{"formula": "Au₃BaSn", "sg": "P4/nmm", "xc": "DFT (r2SCAN)", "product of resistivity and electron mean free path along the least favourable axis [×10⁻¹⁶ Ω m²]": 19.8}
{"formula": "Rh2SbTe3", "sg": "Pm", "xc": "DFT (r2SCAN)", "average QTAIM charge of Rh [e]": -0.30, "average QTAIM charge of Sb [e]": 0.43, "average QTAIM charge of Te [e]": 0.05}
{"formula": "AlCa₂Ru₂", "sg": "Immm", "xc": "DFT (r2SCAN)", "remark": "metallic, and in good metals electrons carry most of the heat", "B/G": 2.25, "longitudinal acoustic velocity [km s⁻¹]": 5.26, "transverse sound velocity [km s⁻¹]": 2.78, "average speed of sound [km s⁻¹]": 3.11, "T_Debye [K]": 336, "theoretical minimum κ_L [W/m-K]": 0.79}
{"formula": "Hf2TaGa2", "sg": "P4/mbm", "xc": "DFT (r2SCAN)", "magnitude of e²qQ/h at the Ta site [MHz]": 974, "frequency of the uppermost Ta NQR line [MHz]": 209, "V_zz at the Ga nucleus [×10²¹ V/m²]": -3.51, "Ga-site field-gradient asymmetry parameter": 0.36, "magnitude of e²qQ/h at the Ga site [MHz]": 14.5, "frequency of the uppermost Ga NQR line [MHz]": 7.40}
{"formula": "Sr2RhO4", "sg": "I4/mmm", "xc": "DFT (r2SCAN)", "modulus of hydrostatic compression [GPa]": 140}
{"formula": "Pd₃Pt₄W", "sg": "I4/mmm", "xc": "DFT (r2SCAN)", "remark": "metallic, and in good metals electrons carry most of the heat", "B/G": 2.80, "longitudinal acoustic velocity [km s⁻¹]": 4.50, "transverse sound velocity [km s⁻¹]": 2.21, "average speed of sound [km s⁻¹]": 2.48, "T_Debye [K]": 299, "theoretical minimum κ_L [W/m-K]": 0.81}
{"formula": "B₂Ir₅NiSc₂", "sg": "P4/mbm", "xc": "DFT (r2SCAN)", "maximum local spin magnetic moment μ_spin within a sphere [Bohr magnetons]": 1.03, "E(best non-AM order) − E(best AM order) [meV per magnetic atom]": -51}
{"formula": "GeNi₈Si₇", "sg": "P-1", "xc": "DFT (r2SCAN)", "number of electrons in occupied 3d states per Ni atom": 8.9, "Ni 3d-band center vs. E_F (occupied states) [eV]": -3.02, "number of electrons in occupied 4s states per Ge atom": 1.5, "Ge 4s-band center vs. E_F (occupied states) [eV]": -9.49, "number of electrons in occupied 4p states per Ge atom": 2.9, "Ge 4p-band center vs. E_F (occupied states) [eV]": -4.67}